Computed values

monoclinic Ga$_2$O$_3$, nearest-neighbor Be$_{\mathrm{Ga}}$–F$_{\mathrm{O}}$ pair, charge 0, at a 4-fold site of Ga and a 3-fold site of O, Cs symmetry, atom: the defect's F, with 2 Ga and 1 Be as neighbours
functional: r²SCAN
highest local vibrational mode (LVM) frequency with only this atom allowed to move: 336 cm⁻¹
ν̃_E (intermediate-stiffness axis, all other atoms fixed): 321 cm⁻¹
single-atom vibrational frequency in the softest direction with all other atoms frozen: 233 cm⁻¹

SiO$_2$(101) (α-cristobalite, single SiOH: 4.9 nm⁻²), C atom (in C8H21N2Sn; bonded to 3 C and Sn) of the adsorbed product of the step O-H* + Sn(tBu)(NMe2)3 → O-Sn(tBu)(NMe2)2* + HNMe2, surface coverage 0.61 nm⁻²
functional: HSE06 ΔSCF on r2SCAN+rVV10 geometries
remark: its lab check passed, but had no case like this; the product may have lower forms
C 1s core ionization energy (relative to the vacuum level of the surface with no adsorbate, calibrated using one experimental peak): 290.88 eV

amorphous 2:1:1 indium-gallium-zinc oxide, In atom (bonded to 5 O; 2.61 Å from the defect) at an O vacancy with one H 2.6 Å away (charge -1; as H on metal; the missing O was bonded to 3 In; the metals nearest to the vacant site are In at 1.7 Å, In at 1.8 Å, In at 2.3 Å, In at 3.1 Å and Ga at 3.4 Å)
functional: HSE06 on r2SCAN geometries
remark: such values missed their lab check, which had only other elements; a learned potential made the glass; it may ionize in a larger cell; metals trap two of the electrons, and in HSE06 such forms are almost never as stable as charge +1
C_Q(¹¹⁵In): -257 MHz

reaction CuO(iPr-amd)* → CuO* + iPr-amd* on Cu(111), iPr-amd: N,N'-diisopropylacetamidinate
functional: harmonic transition-state theory on optB88-vdW//rev-vdW-DF2
remark: the same calculation in rev-vdW-DF2 missed its lab check on barriers; the saddle has no imaginary mode on a rigid slab
log10 of the forward rate constant in s⁻¹ at 200 °C: 3.4
log10 of the forward rate constant in s⁻¹ at 300 °C: 5.0
log10 of the forward rate constant in s⁻¹ at 400 °C: 6.1
log₁₀(k_−1/s⁻¹), reverse step, per site with θ = 1 for each reacting adsorbate, T = 300 °C: 11.3

α-Ge, point defect Li$_{\mathrm{Ge}}$, chemical potentials referenced to the elemental phases
functional: HSE
remark: an unsure finite-size correction; not checked against measurements
midgap formation energy: 1.91 eV
most stable charge state with the Fermi level at midgap: -1 e
E$_{form}$ at the VBM (q = -1): 2.29 eV
E$_{form}$ at the VBM (q = -2): 2.68 eV
E$_{form}$ at the VBM (q = -3): 3.29 eV

Ag interface diffusion at the Cu(111) ∥ β-Si$_3$N$_4$(0001) CSL interface, periodic interface cell with 9:1 surface cells, 0° between the lattices, Si$_3$N$_4$ strain -0.3% × -0.3%
functional: GGA-PBEsol
remark: the same calculation in r2SCAN missed its lab check; an idealized interface
diffusion activation energy along [-101], including any defect formation: 1.69 eV
diffusion activation energy along [1-21], including any defect formation: 1.69 eV

t-HfO$_2$, point defect Ni$_{\mathrm{Hf}}$
functional: DD-RSH-CAM
nearest-neighbour Ni–O distance, charge state +6: 1.82 Å
displacement of Ni from the lattice site in charge state +6: 0.58 Å
nearest-neighbour Ni–O distance, charge state +5: 1.81 Å
displacement of Ni from the lattice site in charge state +5: 0.54 Å
nearest-neighbour Ni–O distance, charge state +3: 1.89 Å
displacement of Ni from the lattice site in charge state +3: 0.40 Å

gaseous In(dmae), name: (2-dimethylaminoethoxo)indium
functional: binary-encounter-Bethe (BEB) theory on G0W0 levels//ωB97X-D3(BJ)
remark: not checked against measurements
electron energy E$_{max}$ at peak ionization cross section: 76 eV

bare anatase TiO2(101), C atom (bonded to 3 H and N; one of 4 alike) of intact adsorbed SiMe2(NMe2)2, coverage 0.86 per nm²
functional: HSE06 ΔSCF on r2SCAN+rVV10 geometries
remark: its lab check passed, but had no case like this
C 1s core ionization energy (relative to the vacuum level of the surface with no adsorbate, calibrated using one experimental peak): 290.89 eV

H/Si(111) surface, H-covered everywhere but the reaction site, reaction Si3H8(g) → Si2H5* + SiH3* (dissociative adsorption) at two neighbouring top atoms (bare Si and bare Si), lateral cell area of 1.15 nm²
functional: r2SCAN+rVV10
newly formed Si–Si bond length in the product (shorter of two): 2.34 Å
Si–Si interatomic distance in the product geometry, longer of the two new bonds: 2.36 Å

AlN(0001), with OH on three in four of the top Al atoms and H2O on the rest, band of the Al-O stretch of OH bonded to Al (mixed with the bend of OH bonded to Al; motion of the slab's own bonds; the higher in wavenumber of 2 such; 2 modes per cell), 1.0 nm² cell
functional: rev-vdW-DF2
remark: the slab has an unscreened polarization field
average length of the stretching bonds: 1.775 Å

amorphous oxide of Ga and Zn in the atomic ratio 2:1, Ga atom (bonded to 4 O at 1.83 to 1.89 Å), quenched structure 8, no defects
functional: r2SCAN with semicore states
remark: such values missed their lab check; a learned potential made the glass
⁷¹Ga quadrupolar coupling constant C_Q: 21.0 MHz

Si dangling bond backed by three C near the nitrided SiO$_2$/4H-SiC interface on the polar faces, 0.7 Å into the 4H-SiC from interface 1, the Si face, (0001), of 4H-SiC against nitrided SiO2, total charge 0, reaction: Si• + HCl → Si-Cl + H
functional: HSE06 + transition-state theory with a kT/h prefactor
remark: one path at one site in one model; not checked against measurements
log10 of the ZPE-corrected forward rate constant in s⁻¹ at 125 °C: 10.8
log10 of the ZPE-corrected forward rate constant in s⁻¹ at 400 °C: 11.9
zero-point-corrected log10 of the reverse reaction rate in s⁻¹ at 125 °C: 4.5
zero-point-corrected log10 of the reverse reaction rate in s⁻¹ at 400 °C: 8.1

substitutional S on the O site near the interface of amorphous HfO$_2$ on monolayer WS$_2$, at a depth of 3.0 Å in amorphous HfO$_2$ from interface 1, 3-fold coordinated by Hf
functional: HISS
remark: one site in one model; one charge is only metastable; includes a wider rearrangement of the stack; not converged with the cell's size; the same calculation in HSE06 missed its lab check
trap level E$_t$(+2/+1) measured from E$_V$ of the WS$_2$ monolayer: 2.34 eV

isolated nickel adatom on the (0001) surface of titanium subjected to 3% tensile biaxial strain
functional: transition-state theory on r2SCAN+rVV10 with PBEsol's prefactor
remark: not checked against measurements; the adatom is metastable, as it's lower once it enters or rearranges the surface; only a scale, as the barrier is under 3 kT
hop frequency per pathway in the easiest direction at 250 °C: 1.8e+11 s⁻¹
hop frequency per pathway in the easiest direction at 400 °C: 3.4e+11 s⁻¹

the fourth transition state in the aqueous oxidation of the Ge-Si bond of Ge(SiH3)(OH)2-SiH3 (a cluster model of SiGe) by H2O2, 6 further explicit waters, etchant at 1 mol/L, multistep oxidation; at this point: Ge-O forms, O-O breaks and 2 H transfers
functional: B3LYP-D4/C-PCM
Ge–Si(leaving group) distance: 2.838 Å
magnitude of the imaginary wavenumber: 153 cm⁻¹
length of the forming Ge–O bond: 2.640 Å
attack angle relative to the bond to the leaving group: 37 degrees

a-InGaZnO$_4$ (low density, 5.24 g/cc), O atom (neighbours Ga at 1.85 Å (which has 4 O), Ga at 1.99 Å (5 O), In at 2.23 Å (6 O), In at 2.47 Å (5 O); 3.33 Å from the defect) at an O vacancy (charge +2; the missing O was bonded to 2 Ga and 1 Zn; nearest metals Zn at 2.3 Å, Ga at 2.5 Å, Ga at 2.7 Å, In at 3.3 Å and Ga at 3.8 Å)
functional: r2SCAN with half a core hole
remark: such values missed their lab check; a learned potential made the glass; includes a lasting rearrangement of the glass
O K-edge XANES onset shift (same atom, with defect minus without): -0.37 eV
centre-of-gravity shift of the O K-edge absorption spectrum with respect to the same atom in the defect-free cell: 0.37 eV

interstitial N in the subsurface of Si-terminated TaSi$_2$(10-12), least strongly bound atom of the N adlayer (4.9 nm⁻², 5 per cell), lowest-energy site at a depth of 2.15 to 4.3 Å, other adatoms remaining on the surface
functional: BEEF-vdW on rescaled rev-vdW-DF2 geometries
remark: the same calculation in rev-vdW-DF2 missed its lab check on pure metals
energy referenced to nitrogen adsorbed on the surface: 1.89 eV

hydroxylated alpha-Al$_2$O$_3$ (0001) carrying 15.3 × 10¹⁴ bridging OH/cm², band of the bend of OH bonded to three Al (the higher in wavenumber of 2 such; one mode per cell) at the reacting site after the step O-SiMe3* + Al2Me6 → O-Al2Me5* + SiMe4 (earlier: SiMe3(NMe2) binds at O-H and loses NMe2 as HNMe2), A$_{cell}$ = 1.4 nm²
functional: GGA-PBEsol
remark: such values missed their lab check in r2SCAN+rVV10; the product may have lower forms
harmonic vibrational wavenumber ν̃: 1250 cm⁻¹

bare NiSi(010), in the setting Pnma, whose b is the shortest axis, surface Si atom (bonded to 4 Ni and Si, and to C of the adsorbate; 0.2 Å above the adsorbate-free surface's top heavy atom) beside intact adsorbed HCHO, coverage 0.89 per nm²
functional: RPBE ΔSCF on r2SCAN+rVV10 geometries
remark: its lab check passed, but had no case like this; the thin slab distorts; the surface is metastable, as it has a lower form
Si 2p3/2 core-level binding energy (CLBE, Fermi-level reference, aligned to one measured peak): 99.32 eV
ΔBE(Si 2p3/2) vs. the substrate peak: -0.36 eV

WC [P-6m2, No. 187], Re solute, rich limits from the elemental reference phases or the onset of spontaneous vacancy formation, neglecting secondary compound phases
functional: optB86b-vdW on r2SCAN geometries
remark: the same calculation in r2SCAN missed its lab check
Q (V_W mechanism, equilibrium, W-rich, from the most stable site): 10.52 eV
activation energy for W-vacancy-mediated diffusion at equilibrium under C-rich conditions, referenced to the most stable site: 10.03 eV

gas-phase formation of ScHBr$_2$ and GeH$_3$Br from ScBr$_3$ and GeH$_4$ via ligand exchange
functional: ωB97X-D3(BJ)
length of the first reactant's scandium–bromine bond undergoing reaction: 2.41 Å
MBO(Sc–Br) for the reacting bond in the first reactant: 1.12
Sc Hirshfeld charge (first reactant): 0.59 e
internuclear distance of the reacting Ge–H bond in the second reactant: 1.53 Å
Mayer bond order of the reacting Ge-H bond in the second reactant: 0.96
Hirshfeld (stockholder) charge of germanium in the second reactant: 0.24 e

amorphous In-Ga oxide (In:Ga = 2:1), O atom (neighbours Ga at 2.10 Å (which has 5 O), In at 2.13 Å (6 O), In at 2.15 Å (6 O), In at 2.22 Å (6 O)), defect-free, quenched sample 5
functional: LAK ΔSCF on r2SCAN geometries
remark: not checked against measurements; a learned potential made the glass
O 1s core-level binding energy shift relative to the O average in the defect-free film: -0.28 eV

substitutional Hf on the Ti site in amorphous Ti$_{47}$N$_{33}$O$_{20}$, avg. over sites
functional: r²SCAN
remark: not checked against measurements; a learned potential made the glass
substitutional formation energy referenced to bulk Hf and bulk Ti: 0.26 eV